formula	symmetry	system	method	remark	surface energy [J/m²]
LiInTe (lithium indium telluride)	No. 129	(102)-oriented surface	r²SCAN+rVV10	-	0.30
NaTlCu₁₂Al₁₆Th₂O₄₈	No. 65	(111)-oriented surface	r²SCAN	may be polar	1.78
TaNi₅Be₂ intermetallic	No. 123	(111)-oriented surface, spin-restricted	r²SCAN	-	2.47
Fe₂CoAl₈ intermetallic	No. 12	(40-1)-oriented surface	r²SCAN	-	1.44
Ba₂Ag₂O₅ (barium silver oxide)	No. 84	(110)-oriented surface	r²SCAN	-	0.56
Co₅Pt₄ intermetallic	No. 139	(107)-oriented surface	r²SCAN	-	1.94
RbBa2Pt8	Cm	(001) surface, another cut	r²SCAN	-	0.81
Zr₂VAl₃ intermetallic	No. 166	(12-32)-oriented surface	PBEsol	-	2.07
LiZnBeAlS₄	No. 7	(032)-oriented surface	r²SCAN	perhaps lowered by a distortion	0.56
Cs₂HfO₃ (cesium hafnium oxide)	No. 63	(110)-oriented surface	r²SCAN	-	0.33
RhPt₂ intermetallic	No. 139	(103)-oriented surface	r²SCAN+rVV10	-	2.22
Li₁₇N₆H	No. 157	(11-20)-oriented surface	r²SCAN	may be polar	0.75
SrCa(CO₃)₂	No. 26	(010)-oriented surface	r²SCAN	-	0.78
Tl₄TiO₄ (thallium titanium oxide)	No. 86	(101)-oriented surface	r²SCAN+rVV10	perhaps lowered by a distortion	0.32
Sr₂LuNbO₆ (strontium lutetium niobium oxide)	No. 14	(112)-oriented surface	r²SCAN	-	1.25
SrCa(SO₄)₂	No. 59	(001)-oriented surface	r²SCAN	-	0.44
TeSe₃	No. 152	(11-20)-oriented surface	r²SCAN+rVV10	-	0.22
defect chalcopyrite CdAl2S4	I-4	(100) surface	r²SCAN	-	0.66
GaVF₅ (gallium vanadium fluoride)	No. 15	(100)-oriented surface	r²SCAN+U	-	0.65
Sn₇Te₈ (tin telluride)	No. 123	(001)-oriented surface	r²SCAN+rVV10	-	0.34
Mg₂CdAs₂ (magnesium cadmium arsenide)	No. 164	(01-12)-oriented surface	r²SCAN	-	0.52
AlIrO₃ (aluminum iridium oxide)	No. 194	(10-10)-oriented surface	r²SCAN	-	2.26
Ra₃GaN₃ (radium gallium nitride)	No. 123	(110)-oriented surface	r²SCAN	-	0.31
Sr₂InAlO₅ (strontium indium aluminum oxide)	No. 46	(301)-oriented surface	r²SCAN	-	1.31
ScTi₆Ru₇ intermetallic	No. 148	(12-32)-oriented surface	r²SCAN	-	2.96
CaNd₂Os₃Si₉ (calcium neodymium osmium silicide)	No. 107	(116)-oriented surface	r²SCAN	-	1.46
Zr3Nb2MnGe3	Pmmn	(001) surface	r²SCAN	-	1.80
RbScTe2	P63/mmc	(21-30) surface	r²SCAN+rVV10	-	0.49
Ti₂AsH	No. 63	(150)-oriented surface	r²SCAN	-	1.56
Ba3SnS5	I4/mcm	(114) surface	r²SCAN	-	0.48
CaYGe₃ (calcium yttrium germanide)	No. 59	(001)-oriented surface	r²SCAN	-	0.47
Ni2Sb	P-3m1	(0001) surface, no spin	r²SCAN	-	0.14